{"formula": "thermal HfSi ALD on Si-terminated HfSi(210) (b < c < a) using a HfCl4/SiH3N(CH3)2 pulse sequence", "case": "doses: 10 Pa for 2 s then 100 Pa for 10 s, with 5 s purges", "xc": "a mean-field microkinetic model on rev-vdW-DF2 (worse than guessing on published processes)", "remark": "this model missed its lab check; saturation is unsure, as dense layers rebuild the surface; no growth of HfSi, with solid C favoured; that may be false, as this functional puts deposition too far uphill", "net Hf growth per cycle (200 °C) [atoms/nm²]": 0.00, "net Si growth per cycle (200 °C) [atoms/nm²]": 0.00}